{"formula": "triclinic CsH₅P₂O₈", "sg": "P1̄", "case": "+1.5% (100) biaxial strain", "xc": "DFT (PBEsol)", "E_strained − E_unstrained [meV atom⁻¹]": 0.134, "mean biaxial stress (tension positive) [GPa]": 0.390}
{"formula": "tetragonal LuScCu₂O₂Se₂", "sg": "P4mm", "case": "-4.5% [110] uniaxial strain", "xc": "SevenNet-0+D3(BJ) (machine-learned potential)", "E_strained − E_unstrained [meV atom⁻¹]": 13.57, "σ (uniaxial, tension positive) [GPa]": -6.688}
{"formula": "orthorhombic Ag₂GeTe₃", "sg": "Cmc2₁", "case": "biaxially strained by -4.5% in the (100) plane, cell otherwise fixed", "xc": "r2SCAN meta-GGA", "E_strained − E_unstrained [meV atom⁻¹]": 41.42, "mean biaxial stress (tension positive) [GPa]": -4.480}
{"formula": "tetragonal Fe₅Pt₄Ni", "sg": "P4/mmm", "case": "+1.5% [001] uniaxial strain", "xc": "PET-OMat-S (machine-learned potential)", "E_strained − E_unstrained [meV atom⁻¹]": 2.011, "σ (uniaxial, tension positive) [GPa]": 3.315}